{"compound": "orthorhombic MoSi3C4", "space_group": "Pmm2, orthorhombic", "system": "neutral vacant silicon site (site 2 of 2), 32 atoms per supercell, pure elements as reference", "method": "r²SCAN", "formation energy E_f [eV]": 5.53}
{"compound": "tetragonal yttrium copper nickel germanide (Y2CuNi3Ge4)", "space_group": "P-4m2, tetragonal", "system": "neutral vacant germanium site (site 1 of 3), 30 atoms per supercell, pure elements as reference", "method": "HSE06", "remark": "doubtful: it includes the strain energy of another functional's geometry", "formation energy E_f [eV]": 1.85}
{"compound": "cubic NpCo2 intermetallic", "space_group": "Fd-3m, cubic", "system": "neutral vacant cobalt site, Np-rich limit, 24-atom supercell", "method": "BEEF-vdW", "remark": "doubtful: it includes the strain energy of another functional's geometry", "formation energy E_f [eV]": -0.14}
{"compound": "YbCd2Sb2", "space_group": "P-3m1", "system": "neutral C interstitial, 30-atom cell, from the pure elements", "method": "MS-B86bl", "remark": "doubtful: it includes the strain energy of another functional's geometry", "formation energy E_f [eV]": 6.46}
{"compound": "orthorhombic cesium manganese selenide (Cs2MnSe2)", "space_group": "Ibam, orthorhombic", "system": "neutral selenium self-interstitial, 30 atoms per supercell, pure elements as reference", "method": "LDA", "remark": "not the ground state; doubtful: it includes the strain energy of another functional's geometry", "formation energy E_f [eV]": 0.06}
{"compound": "Sc4In2AlN7", "space_group": "Cm", "system": "neutral In vacancy (site 2 of 2), 42-atom cell, from the pure elements", "method": "r²SCAN+D3(BJ)-ATM", "formation energy E_f [eV]": 5.37}
{"compound": "tetragonal barium platinum arsenide (BaPt2As2)", "space_group": "I4/mmm, tetragonal", "system": "neutral vacant barium site, 25 atoms per supercell, pure elements as reference", "method": "r²SCAN", "formation energy E_f [eV]": 4.11}
{"compound": "orthorhombic AlIn3As2Sb2", "space_group": "Fmm2, orthorhombic", "system": "neutral vacant indium site (site 2 of 2), 32 atoms per supercell, pure elements as reference", "method": "HSE06", "remark": "doubtful: it includes the strain energy of another functional's geometry", "formation energy E_f [eV]": 3.38}
{"compound": "monoclinic Ga6PAs2Sb3", "space_group": "Cm, monoclinic", "system": "neutral antimony-on-arsenic antisite defect (site 2 of 2), 36 atoms per supercell, pure elements as reference", "method": "PET-OMat-S (machine-learned potential)", "formation energy E_f [eV]": 0.49}
{"compound": "triclinic Ge6SiC", "space_group": "P1, triclinic", "system": "neutral vacant carbon site, 32 atoms per supercell, pure elements as reference", "method": "PET-OMat-S (machine-learned potential)", "formation energy E_f [eV]": -1.37}
{"compound": "InAl4As2Sb3", "space_group": "Cm", "system": "neutral In-on-As antisite (site 2 of 2), 30-atom cell, from the pure elements", "method": "PBEsol", "formation energy E_f [eV]": 2.68}
{"compound": "orthorhombic Au2Al intermetallic", "space_group": "Cmc2_1, orthorhombic", "system": "neutral vacant gold site (10-fold site), Al-rich limit, 36-atom supercell", "method": "HSE06", "remark": "doubtful: it includes the strain energy of another functional's geometry", "formation energy E_f [eV]": 0.38}
{"compound": "orthorhombic SnZnAg2S2Te2", "space_group": "Fmm2, orthorhombic", "system": "neutral tin-on-tellurium antisite defect, 32 atoms per supercell, pure elements as reference", "method": "r²SCAN", "formation energy E_f [eV]": 0.47}
{"compound": "LaRuCoB2", "space_group": "I-4m2", "system": "neutral Co-on-Ru antisite, 25-atom cell, from the pure elements", "method": "PET-OMat-S (machine-learned potential)", "formation energy E_f [eV]": 0.12}
{"compound": "tetragonal lanthanum zinc gallium germanide (La2Zn3GaGe4)", "space_group": "P-4m2, tetragonal", "system": "neutral vacant lanthanum site, 30 atoms per supercell, pure elements as reference", "method": "PET-OMAD-S (machine-learned potential)", "remark": "doubtful: it relaxed to a cell whose proportions differ from the given one's by over 8%", "formation energy E_f [eV]": 2.46}
{"compound": "tetragonal RhNiAl2 intermetallic", "space_group": "P4/mmm, tetragonal", "system": "neutral aluminum-on-nickel antisite defect (next to 8 Al, 1 Ni and 5 Rh), 24 atoms per supercell, pure elements as reference", "method": "r²SCAN+rVV10", "formation energy E_f [eV]": 1.50}
{"compound": "orthorhombic copper gallium aluminum oxide (Cu2GaAlO4)", "space_group": "Pmma, orthorhombic", "system": "neutral vacant gallium site, 32 atoms per supercell, pure elements as reference", "method": "SCAN+rVV10", "remark": "doubtful: it includes the strain energy of another functional's geometry", "formation energy E_f [eV]": 6.96}
{"compound": "monoclinic La3Cu4Zn7 intermetallic", "space_group": "C2/m, monoclinic", "system": "neutral vacant lanthanum site (site 1 of 2), 28 atoms per supercell, pure elements as reference", "method": "r²SCAN+SOC", "remark": "doubtful: it includes the strain energy of another functional's geometry", "formation energy E_f [eV]": 2.74}
{"compound": "In4Se3S", "system": "neutral Se vacancy (site 3 of 6) in a sheet, 32-atom cell, from the pure elements", "method": "PBEsol+D3", "remark": "doubtful: it includes the strain energy of another functional's geometry", "formation energy E_f [eV]": 2.22}
{"compound": "MoIr5Al4", "space_group": "P4/mmm", "system": "neutral Mo vacancy, 40-atom cell, from the pure elements", "method": "HSE06", "remark": "doubtful: it includes the strain energy of another functional's geometry", "formation energy E_f [eV]": 3.53}
{"compound": "Nb5SiAs2", "space_group": "C2/c", "system": "neutral Nb-on-As antisite, 32-atom cell, from the pure elements", "method": "PET-OMat-S (machine-learned potential)", "formation energy E_f [eV]": 2.47}
{"compound": "SrRh6SiAs3", "space_group": "P-6m2", "system": "neutral As interstitial, 33-atom cell, from the pure elements", "method": "SevenNet-l3i5 (machine-learned potential)", "formation energy E_f [eV]": 2.51}
{"compound": "rhombohedral Sc4RhNi2 intermetallic", "space_group": "R-3m, rhombohedral", "system": "neutral nickel self-interstitial, 28 atoms per supercell, pure elements as reference", "method": "LDA", "remark": "doubtful: it includes the strain energy of another functional's geometry", "formation energy E_f [eV]": -1.31}
{"compound": "LaRu2GeP", "space_group": "I4mm", "system": "neutral La interstitial, 25-atom cell, from the pure elements", "method": "rev-vdW-DF2", "remark": "doubtful: it includes the strain energy of another functional's geometry", "formation energy E_f [eV]": 7.00}